First-principles data

| formula | space group | system | theory | trap level Et − Ev (+/-) [eV] | trap depth Ec − Et (+/-) [eV] |
|---|---|---|---|---|---|
| reidite (ZrSiO4) | I41/a | interstitial H | DD-RSH-CAM | 5.61 | 1.70 |
| Ge1 O8 Zr3 | #121 | aluminum at the germanium position | r2SCAN with HSE06 band edges | 0.95 | 4.77 |